First-principles data

monoclinic LiB2N2H11 (space group P21/c, monoclinic) by r²SCAN+rVV10 -> ratio of bulk to shear moduli (K/G) 1.90, P-wave velocity VP 5.27 km s⁻¹, shear wave velocity 2.93 km s⁻¹, vm 3.27 km s⁻¹, θ_Debye 497 K, minimum lattice thermal conductivity 1.6 W m⁻¹ K⁻¹
triclinic C22H34I6N2Pd2 (space group P-1, triclinic) by r²SCAN+rVV10 -> mean net atomic charge of N from Bader analysis -1.33 e, mean net atomic charge of H from Bader analysis 0.04 e, mean net atomic charge of Pd from Bader analysis 0.15 e, mean net atomic charge of C from Bader analysis 0.12 e, mean net atomic charge of I from Bader analysis -0.29 e
V3NiAu (space group I4mm) by DFT (r2SCAN) -> N(EF) 0.82 per eV per atom
SrLaCuTe2S (space group Cmcm) by r²SCAN+rVV10 shifted to the HSE06 gap -> static index of refraction (electronic only) 2.79, ε∞ 7.80, index of refraction at 589 nm 3.24, birefringence Δn at long wavelengths 0.045, birefringence at a wavelength of 589 nm 0.234, direct absorption edge (α = 1 μm⁻¹) 1.95 eV
tetragonal TlNi2S2 (space group I4/mmm, tetragonal) by DFT (r2SCAN) -> mean net atomic charge of Tl from Bader analysis 0.63 e, mean net atomic charge of Ni from Bader analysis 0.53 e, mean net atomic charge of S from Bader analysis -0.84 e
orthorhombic MnTiN2 (space group Pnma, orthorhombic) by DFT (r2SCAN) -> Ti quadrupolar coupling constant CQ (absolute value) 10.8 MHz, highest-frequency Ti NQR line 2.13 MHz
SrBi3CuS6 (space group Pmc21) by hybrid DFT (HSE06) -> calculated direct gap Eg^dir 1.50 eV, calculated E_gap with SO coupling 0.96 eV, calculated smallest same-k valence-to-conduction gap with SOC 0.97 eV
monoclinic Ba2Rh2Sn (space group C2/c, monoclinic) by DFT (r2SCAN) (remark: metallic, and in good metals electrons carry most of the heat) -> ratio of bulk to shear moduli (K/G) 2.98, P-wave velocity VP 3.34 km s⁻¹, shear wave velocity 1.61 km s⁻¹, vm 1.81 km s⁻¹, θ_Debye 180 K, minimum lattice thermal conductivity 0.41 W m⁻¹ K⁻¹